Computed values

Within HSE12s, YPt3B2 (P6/mmm) is found to have a density of states within about 0.2 eV of the Fermi level of 0.446 states/eV per atom.
Within PBEsol, Ta2Co2Al (P4/mbm) ((001) biaxial strain, ε_∥ = +3%, ε_⊥ = 0) (remark: doubtful: the k-mesh, or the interpolation on it, may be too coarse) is found to have a density of states within about 0.2 eV of the Fermi level of 0.689 states/eV per atom.
TaIr3Al2 (P4/mmm) was studied in TASK, where its density of states within about 0.2 eV of the Fermi level equals 0.240 states/eV per atom.
Within HSE06, Sc4Co2NiZn (R-3m) is found to have a density of states within about 0.2 eV of the Fermi level of 0.522 states/eV per atom, a shear modulus (Hill average) of 53.25 GPa, a Young's modulus (Hill average) of 137.9 GPa, an elastic constant C11 of 187.6 GPa, an elastic constant C12 of 79.71 GPa and an elastic constant C13 of 69.68 GPa.
Within r2SCAN, ZrNb4 (C2/m) is found to have a density of states within about 0.2 eV of the Fermi level of 1.492 states/eV per atom.
Within r2SCAN, TiNbSi4 (F222) (-2.4% uniaxial strain along [010]) is found to have a density of states within about 0.2 eV of the Fermi level of 0.242 states/eV per atom, an energy relative to the unstrained cell of 8.911 meV/atom and a uniaxial stress, positive in tension of -8.288 GPa.
TaVMo (Imma) (strained +2.4% in shear between [010] and [001]) was studied in PBEsol, where its density of states within about 0.2 eV of the Fermi level equals 0.472 states/eV per atom, its energy relative to the unstrained cell equals 2.271 meV/atom and its shear stress equals 1.946 GPa.
Within HSE06, RuCo2NiAl4 (P4/mmm) (-1.2% (100) biaxial strain) is found to have a density of states within about 0.2 eV of the Fermi level of 0.220 states/eV per atom, a spin polarisation near the Fermi level of 9.59 % and a largest spin moment on one atom of 1.237 μB.
Pt7Ge (Fm-3m) (uniaxial strain ∥ [110]: +2%) was studied in r2SCAN, where its density of states within about 0.2 eV of the Fermi level equals 1.040 states/eV per atom, its energy relative to the unstrained cell equals 1.603 meV/atom and its uniaxial stress, positive in tension equals 1.649 GPa.
Within PBEsol, Cu2HPTe4 (P1) is found to have a density of states within about 0.2 eV of the Fermi level of 0.094 states/eV per atom.
Au4Ag2Cd3 (C2/m) (-2.4% (010) biaxial strain) was studied in r2SCAN+D3(BJ), where its density of states within about 0.2 eV of the Fermi level equals 0.286 states/eV per atom and its mean in-plane stress, positive in tension equals -3.687 GPa.
Within TPSS, Y2CoNi4Si3 (P-4m2) (under uniaxial strain of +2% in the [100] direction, other dimensions fixed) is found to have a density of states within about 0.2 eV of the Fermi level of 0.737 states/eV per atom, a spin polarisation near the Fermi level of -10.93 % and a largest spin moment on one atom of 1.670 μB.
Ti2W2Co2NiPt (Cmmm) was studied in mBEEF, where its density of states within about 0.2 eV of the Fermi level equals 0.878 states/eV per atom.
Within PBEsol+SOC, PtAgCuAl (Pmmm) is found to have a density of states within about 0.2 eV of the Fermi level of 0.383 states/eV per atom.
Within PBEsol+U, V2MoO6 (P-31m) is found to have a density of states within about 0.2 eV of the Fermi level of 0.258 states/eV per atom, a spin polarisation near the Fermi level of 100 % and a largest spin moment on one atom of 1.280 μB.
hexagonal tantalum diboride (uniaxial strain ∥ [0001]: -1%) was studied in TPSS, where its density of states within about 0.2 eV of the Fermi level equals 0.329 states/eV per atom and its mean Fermi velocity equals 8.832 10⁵ m/s.